crystal, functional, remark, result
Ba5Nb4O15 (0001) [P-3m1] covered by Ag (111) [Fm-3m], r2SCAN+rVV10 with HSE06 band edges, this method failed a lab check: a barrier's change between two metals on one substrate, barrier height ΦBn 0.512 eV; barrier height ΦBp 3.59 eV
ZrO2 (11-1) [P21/c]/BiO2 (11-1) [C2/c] junction, r2SCAN+rVV10, -, interfacial work of separation 0.903 J/m²; shortest nearest-neighbor distance across the interface 2.11 Å; interface dipole 0.570 eV